Calculated properties

| Compound | System | Theory | Remark | Result |
|---|---|---|---|---|
| glassy molybdenum-aluminum-silicon (49 at.% Mo, 22 at.% Al and 29 at.% Si) | - | r2SCAN meta-GGA | a learned potential made the glass | harmonic vibrational heat capacity per unit mass at 100 K 0.185 J/g·K; harmonic vibrational heat capacity per unit mass at 150 K 0.265 J/g·K; harmonic vibrational heat capacity per unit mass at 200 K 0.313 J/g·K; harmonic vibrational heat capacity per unit mass at 250 K 0.341 J/g·K; harmonic vibrational heat capacity per unit mass at 300 K 0.359 J/g·K; harmonic vibrational heat capacity per unit mass at 400 K 0.379 J/g·K |
| amorphous Al88Hf12 oxide | - | r²SCAN+rVV10 | a learned potential made the glass; this method failed its lab check; its conductivities tend to be low | harmonic Allen-Feldman heat conductivity at 300 K 1.27 W/mK; thermal diffusivity at 300 K 0.511 mm²/s |
| amorphous Ta60La23Al17 oxide | - | r²SCAN+rVV10 | a learned potential made the glass | harmonic vibrational heat capacity per unit mass at 500 K 0.381 J/g·K; harmonic vibrational heat capacity per unit mass at 600 K 0.395 J/g·K |
| Na25O50B25 glass | - | r²SCAN+rVV10 | a learned potential made the glass | mean Born effective charge (BEC) on boron atoms 1.84 e; mean Born effective charge (BEC) on sodium atoms 1.06 e; mean Born effective charge (BEC) on oxygen atoms -1.45 e |
| Zn22.7Ga21.8O55.5 glass | - | r²SCAN+rVV10 | a learned potential made the glass; this method failed its lab check; its conductivities tend to be low | harmonic (Allen-Feldman) thermal conductivity at 100 K 0.477 W/mK; harmonic (Allen-Feldman) thermal conductivity at 150 K 0.611 W/mK; harmonic (Allen-Feldman) thermal conductivity at 200 K 0.698 W/mK; harmonic (Allen-Feldman) thermal conductivity at 250 K 0.758 W/mK; harmonic (Allen-Feldman) thermal conductivity at 400 K 0.850 W/mK; harmonic (Allen-Feldman) thermal conductivity at 500 K 0.877 W/mK |
| amorphous Zn49Ga25Zr20In6 oxide | - | r²SCAN+rVV10 | a learned potential made the glass | harmonic vibrational heat capacity per unit mass at 500 K 0.551 J/g·K; harmonic vibrational heat capacity per unit mass at 600 K 0.568 J/g·K |
| amorphous W80Ni20 | - | r2SCAN meta-GGA | a learned potential made the glass; some cells are partly ordered; this method failed its lab check | total thermal conductivity at 600 K 11.4 W/mK |
| Si2N2O glass | P at the Si position, mean over sites, Fermi level at the valence band's top, against black P and Si | r2SCAN meta-GGA | the same calculation in HSE06 failed its lab check in oxides; a learned potential made the glass | ΔEf (charge state +1) 0.97 eV; ΔEf (charge state 0) 3.52 eV; ΔEf (charge state -1) 5.68 eV |